Calculations on CaTeO3 (space group P21) with r2SCAN meta-GGA (remark: signs depend on the cell's orientation) yield an electronic contribution to the Pockels coefficient r$_{32}$ of -0.36 pm/V, an electronic contribution to the Pockels coefficient r$_{22}$ of -0.69 pm/V, an electronic contribution to the Pockels coefficient r$_{43}$ of -0.36 pm/V, an electronic contribution to the Pockels coefficient r$_{41}$ of 0.14 pm/V, an electronic contribution to the Pockels coefficient r$_{61}$ of 0.06 pm/V and an electronic contribution to the Pockels coefficient r$_{52}$ of 0.15 pm/V.
With r²SCAN+U, we obtain for MnIn2F8 (space group C2/m) (at 300 K) a lattice contribution to the thermal conductivity along a within one grain of size 100 nm of 2.8 W/m·K, a lattice thermal conductivity κ$_{L}$ of an individual 100 nm crystallite along the b axis of 2.2 W/m·K and an intragrain lattice thermal conductivity along c for a grain size of 100 nm of 1.8 W/m·K.
With r2SCAN meta-GGA, we obtain for Ca2 N1 P1 Zn1 (space group #11) an average Ca vibrational frequency ω$_{av}$ of 196 1/cm, an average Zn vibrational frequency ω$_{av}$ of 173 1/cm, an average P vibrational frequency ω$_{av}$ of 238 1/cm and an average N vibrational frequency ω$_{av}$ of 414 1/cm.
With r2SCAN meta-GGA, we obtain for N7 Na1 P4 (space group #15) a root-mean-square displacement of sodium atoms along a at 298 K of 0.110 angstrom, an rms displacement u$_{rms}$ of Na along [010] at T = 298 K of 0.117 angstrom, a u$_{rms}$,∥c(Na, 298 K) of 0.112 angstrom, a root-mean-square displacement of phosphorus atoms along a at 298 K of 0.056 angstrom, an rms displacement u$_{rms}$ of P along [010] at T = 298 K of 0.054 angstrom and a u$_{rms}$,∥c(P, 298 K) of 0.052 angstrom.
Calculations on YAgTe$_{2}$ (yttrium silver telluride) (space group #113) (at a temperature of 300 K) with r²SCAN+rVV10 yield a third-order force as a percentage of the second-order force for classical thermal displacements of 23, a 4ph percentage of the scattering rate of heat-carrying modes of 13 and a coherences' conductivity κ$_{C}$ as a percentage of total lattice thermal conductivity of 15.
With r²SCAN+rVV10 and r²SCAN, we obtain for Ba5In4Te4S7 (space group Imm2) an elastic modulus c$_{44}$ of 9.2 GPa, an elastic modulus c$_{55}$ of 18.9 GPa and an elastic modulus c$_{66}$ of 24.4 GPa.
Calculations on SrYAgSe$_{3}$ (strontium yttrium silver selenide) (space group #11) (at a temperature of 300 K) with r²SCAN+rVV10 yield a lattice contribution to the thermal conductivity of 1.4 W/m·K, a lattice thermal conductivity κ$_{l}$ in the absence of isotopic disorder of 1.5 W/m·K, a polycrystalline lattice thermal conductivity (100 nm grain size) of 1.1 W/m·K, a phonon thermal diffusivity D$_{ph}$ of 0.94 mm²/s, a C$_{V}$ of 1.54 MJ/(m³ K) and a C$_{v}$-weighted anharmonic phonon linewidth as % of frequency of 3.0.
With PBEsol with spin–orbit coupling, we obtain for hafnium (space group #194) an unscreened plasma energy ħω_pl of 4.7 eV, an rms Fermi velocity of 0.37 ×10⁶ m/s, a sum of the spin-up and spin-down DOS at the Fermi energy of 1.30 per eV per atom, an electron-phonon interaction constant λ$_{el}$-ph of 0.91, a λ$_{tr}$ of 0.93 and a phonon energy ħω where cumulative λ$_{tr}$(ω) reaches λ$_{tr}$/2 of 11 meV. Measurements on Hf (hcp, P63/mmc) find an electron–phonon coupling constant of 0.41 (by McMillan's formula, from Tc and Debye temperature with mu* = 0.17).
With r²SCAN+rVV10, we obtain for TlV3O6(SeO3)2 (space group P63) (remark: without LO-TO splitting) a highest-frequency Γ mode without LO–TO splitting of 971 1/cm.
With r2SCAN meta-GGA, we obtain for Ag1 P1 Si1 (space group #160) (remark: signs depend on the cell's orientation) an ionic Pockels tensor component r$_{33}$^ion of -0.18 pm/V, an ionic Pockels tensor component r$_{13}$^ion of 0.15 pm/V, an ionic Pockels tensor component r$_{22}$^ion of -0.12 pm/V and an ionic Pockels tensor component r$_{51}$^ion of -0.23 pm/V.
With r2SCAN meta-GGA, we obtain for Ge3 Na1 P3 (space group #26) (at a temperature of 600 K) a lattice thermal conductivity κ$_{L}$ in the a direction of 4.4 W/m·K, a κ$_{ph}$ ∥ b of 0.44 W/m·K and a κ$_{L}$ along c of 0.99 W/m·K.
Calculations on Heusler ScPd$_{2}$Sn (space group #225) with PBEsol with spin–orbit coupling yield a ħω_max of 29 meV.
With r2SCAN meta-GGA, we obtain for GdTa$_{3}$O$_{9}$ (gadolinium tantalum oxide) (space group #12) (at a temperature of 600 K) a third-order force as a percentage of the second-order force for classical thermal displacements of 17, a 4ph percentage of the scattering rate of heat-carrying modes of 9 and a coherences' conductivity κ$_{C}$ as a percentage of total lattice thermal conductivity of 36.
Calculations on α-hafnium nitride bromide (at a temperature of 600 K) with r²SCAN+rVV10 yield a median heat-carrier MFP of 7.0 nm, a median group velocity of heat-carrying phonons of 2.5 km/s and a median heat-carrier lifetime of 3.7 ps.
Calculations on n-type carriers in rock-salt lead selenide with r²SCAN with spin–orbit coupling (remark: The undoped crystal's own electrons and holes change the coefficient by 10 μV/K or more up to 10¹⁸ per cm³ at 300 K, up to 10¹⁹ at 600 K and up to 10¹⁹ at 900 K, and the second set's often at heavier doping and lower temperature too. Those values hang on the gap, and on giving electrons and holes the same relaxation time. r2SCAN usually makes a gap too narrow. HSE06 gives these bands a gap of 0.14 eV) yield a largest ratio of power factor to scattering time at 300 K of 5.9 ×10¹⁰ W/(m K² s), a largest ratio of power factor to scattering time at 600 K of 23 ×10¹⁰ W/(m K² s) and a largest ratio of power factor to scattering time at 900 K of 51 ×10¹⁰ W/(m K² s).
Calculations on n-type carriers in Ruddlesden–Popper Cs$_{2}$SnI$_{2}$Cl$_{2}$ with r²SCAN with spin–orbit coupling yield a largest ratio of power factor to scattering time at 300 K of 5.5 ×10¹⁰ W/(m K² s), a largest ratio of power factor to scattering time at 600 K of 18 ×10¹⁰ W/(m K² s) and a largest ratio of power factor to scattering time at 900 K of 35 ×10¹⁰ W/(m K² s).